Q: What does r²SCAN+rVV10 give for O-deficient, Nd-doped monoclinic ZrO₂ (P21/c), 6.25% of cation sites holding Nd and 1.56% of O sites empty for charge neutrality (on a (001) polar-phase template at +2% epitaxial strain, in its own energetically favored orientation, one Zr₃₀Nd₂O₆₃ quasirandom configuration)?
A: The monoclinic angle is 99.2 degrees, the volume per cation site is 35.81 Å³ and the mean in-plane stress (positive if tensile) is -0.1 GPa.

Task: estimate the GGA-PBEsol result for the band of the Si-O stretch of OH bonded to Si (mixed with the motion of the slab's own bonds; bend of OH bonded to Si; the higher in wavenumber of 2 such; one mode per cell) at the reacting site after the step O-H* + O-SiH3* → (O)2SiH2* + H2 (earlier: SiH3(NiPr2) binds at O-H and loses NiPr2 as HNiPr2) on amorphous SiO₂ slab bearing 4.1 OH per square nanometer of surface (1.5 nm² per periodic cell) (remark: one small patch, and a learned potential made the glass; the product may have lower forms).
Answer: mean length of the stretching bonds 1.614 Å

Q: What does LDA on r²SCAN+rVV10 geometries give for a vacancy of O at the 180° domain wall on (11-20) in R3c LiNbO3 (the Y wall, charge +2, defect at (0.875, 0.25, 0.625) of the non-polar parent's rhombohedral cell, one defect per 82 Å² of wall) (remark: not checked against measurements; uncorrected for its images' field, which can attract the wall)?
A: The barrier for the wall to step through the defect (easier direction) is 0.024 eV, the barrier for the wall to step through the defect (harder direction) is 0.045 eV, the highest overall climb for the wall to pass the defect (easier direction) is 0.238 eV and the highest overall climb for the wall to pass the defect (harder direction) is 0.331 eV.

Q: What does HSE06 on r²SCAN geometries give for a Ga atom (bonded to 4 O at 1.82 to 1.87 Å) (the higher in coupling of 2 such) in amorphous Ga-Zn-O with Ga:Zn = 2:1 (quenched sample no. 1, free of defects) (remark: such values missed their lab check; a learned potential made the glass)?
A: The quadrupole coupling C_Q of ⁷¹Ga is 17.8 MHz.

Task: estimate the r²SCAN+rVV10 result for V_O at the 180° domain wall parallel to (010) in the polar orthorhombic Pca2₁ phase of HfO₂ (DW: locally Pbca (tetragonal pattern inverted, polar layers in register), charge: +2, defect position in nonpolar parent cell: (0.25, 0.25, 0.25), site: 4-fold O, DW area per defect: 53 Å²) (remark: not checked against measurements; a lower form on the path isn't counted; uncorrected for its images' field, which can attract the wall).
Answer: binding energy to the wall (positive if they attract) -0.004 eV

Task: estimate the harmonic transition-state theory on rev-vdW-DF2 result for the reaction of adsorbed Si₃H₈ with adsorbed Br to form adsorbed SiH₃SiH₂SiH₂ and adsorbed HBr on the Si-terminated (112) surface of MoSi₂ in the tetragonal structure (remark: this method missed its lab check on barriers).
Answer: log10 of the forward rate constant in s⁻¹ (200 °C, per site at unit coverages) -0.3, log10 of the forward rate constant in s⁻¹ (300 °C, per site at unit coverages) 1.9, log10 of the forward rate constant in s⁻¹ (400 °C, per site at unit coverages) 3.4 and log10 of the backward rate constant in s⁻¹ (300 °C, per site at unit coverages) 7.2

Task: estimate the DFT-LDA result for Sc-doped polar orthorhombic HfO₂ (Pca2₁) with Sc on 6.25% of cation sites and charge-compensating vacancies on 1.56% of O sites ((111) film, -1% epitaxial strain, one Hf₃₀Sc₂O₆₃ SQS supercell) (remark: not checked against measurements).
Answer: mean static permittivity (at fixed strain) 20.4, static permittivity normal to the film (at fixed strain) 20.8, mean optical permittivity 5.13, static permittivity along the long axis a (at fixed strain) 18.3, static permittivity along b (at fixed strain) 21.9 and static permittivity along the polar axis c (at fixed strain) 20.9

Task: estimate the ωB97M-V//r²SCAN+rVV10 result for an inhibitor layer of aniline (bound by aniline → C6H6N* + H*, opening a bond of the surface) on hydrogen-passivated Si₀.₅Ge₀.₅(100)-(2×1) surface with a single H on every dimer atom (in-plane cell area 1.22 nm²) (remark: r2SCAN+rVV10 missed its lab check on layers' densities and losses; this layer may not form).
Answer: reaction energy per added molecule (from 0 to 0.8 per nm²) -0.68 eV, reaction energy per added molecule (from 0.8 to 1.6 per nm²) -1.04 eV, reaction energy per added molecule (from 1.6 to 2.4 per nm²) -0.55 eV and reaction energy per added molecule (from 2.4 to 3.3 per nm²) -0.63 eV